crystal & system & functional & length of the new Si-H bond in the product [Å] \\
\hline
H-terminated Si(111) with one H per top-layer Si atom & etch step (*Si)SiCl3 + HF(g) → *SiH + SiCl3F(g) (HF breaking the last Si-Si back bond), surface area of 1.15 nm² per cell & r2SCAN+rVV10 & 1.50 \\